Simulation summary

| formula | space group | case | theory | remark | highest optical phonon frequency at Γ [1/cm] |
|---|---|---|---|---|---|
| Pb₄MgS₅ | R3̄m, no. 166 | under 1 GPa pressure | r²SCAN | without LO-TO splitting | 289 |